Computed values

Within Boltzmann equation in the hybrid HSE06, with Cu's mass set to 254, delafossite CuAlO2 (R-3m) (temperature: 300, grain: 20, mass of: Cu, mass: 254.0) is found to have an orientationally averaged lattice thermal conductivity κ_lat with boundary scattering in 20 nm grains and a modified mass for one element (HSE06-BTE, T = 300 K) of 13.65 W/m·K.

Within Boltzmann equation in the hybrid HSE06, with S's mass set to 79, ErHS (P-6m2, no. 187) (temperature: 300, grain: 20, mass of: S, mass: 79.0) is found to have an orientationally averaged lattice thermal conductivity κ_lat with boundary scattering in 20 nm grains and a modified mass for one element (HSE06-BTE, T = 300 K) of 6.61 W/m·K.

Be3GeS5 (C2221, no. 20) (temperature: 300, grain: 20, mass of: Ge, mass: 18.0) was studied in Boltzmann equation in the hybrid HSE06, with Ge's mass set to 18, where its orientationally averaged lattice thermal conductivity κ_lat with boundary scattering in 20 nm grains and a modified mass for one element (HSE06-BTE, T = 300 K) equals 6.32 W/m·K.

Within Boltzmann equation in the hybrid HSE06, with Ga's mass set to 27, monoclinic GaAlO3 (temperature: 300, grain: 20, mass of: Ga, mass: 27.0) is found to have an orientationally averaged lattice thermal conductivity κ_lat with boundary scattering in 20 nm grains and a modified mass for one element (HSE06-BTE, T = 300 K) of 10.62 W/m·K.